DFT results

Crystal, Symmetry, Method, Remark, Enthalpy of mixing ΔH_mix with respect to pure Fm-3m lithium and Fm-3m copper [meV/atom]
LiCu, P4/mmm, DFT (PBEsol), doubtful: the cell and its end members may not have kept one structure, 28.74